First-principles data

Within PBEsol+DMFT, RuAgF6 (R-3) (-1.2% uniaxial strain along [0001]) is found to have a largest lasting moment of a d shell in the paramagnet of 2.682 μB and a largest instantaneous moment of a d shell of 2.885 μB.

Within PET-OMat-S (machine-learned potential), Co2BiCu2In (P3m1) (remark: without LO-TO splitting) is found to have a top optical phonon of 212 cm⁻¹.

Within LAK, Nb2C (P-3m1) (+2.25% biaxial strain in the (10-10) plane) is found to have a density of states within about 0.2 eV of the Fermi level of 0.304 states/eV per atom and a mean Fermi velocity of 3.819 10⁵ m/s.

Within GGA-PBEsol, UPdAs2 (P4/nmm) is found to have a transverse speed of sound in a polycrystal of 2.367 km/s and an elastic Debye temperature of 299.4 K.

RhSnTe (P2_1/c) was studied in GGA-PBEsol, where its median energy of the optical transitions equals 1.988 eV.

Li2TaO3 (Immm) was studied in MACE-MPA-0 (machine-learned potential), where its bulk modulus equals 155 GPa.

As measured, unstrained GeSe2 (amorphous) has an optical gap of 2.25 eV. Within HSE, GeSe2 (I-42d) (on the lattice of GeS2) is found to have a computed band gap of 2.15 eV.

Within r²SCAN50, PbTl2MoWO8 (R3m) is found to have a computed smallest direct gap of 7.423 eV.

Ga2B3As3Sb2 (Imm2) was studied in PET-OMat-S (machine-learned potential), where its shear modulus (Hill average) equals 34.05 GPa, its Young's modulus (Hill average) equals 89.51 GPa, its Poisson's ratio (Hill average) equals 0.315, its Vickers hardness (empirical estimate) equals 5.141 GPa, its longitudinal speed of sound in a polycrystal equals 4.801 km/s and its transverse speed of sound in a polycrystal equals 2.497 km/s.

Within SG4, Sc4InY2P7 (R-3m) (at 4.5 GPa) is found to have a computed band gap of 0.00 eV.

Co2PdFe4 (I4mm) (+1.6% biaxial strain in the (110) plane) was studied in EAM (force field), where its energy relative to the unstrained cell equals 5.840 meV/atom and its mean in-plane stress, positive in tension equals 4.728 GPa.

Within r²SCAN+rVV10, WTi2S2Se2Te2 (P3m1) is found to have a volume of 22.8 Å³ per atom.